Cl-covered α-cristobalite SiO2(101) (Cl coverage 4.9 nm⁻²), bis(cyclopentadienyl)ruthenium adsorbed, 1.63 nm² cell by transition-state theory on rev-vdW-DF2//r2SCAN+rVV10 (remark: not checked against measurements) -> base-10 logarithm of the rate constant for desorption of the intact molecule in s⁻¹ at 150 °C 12.6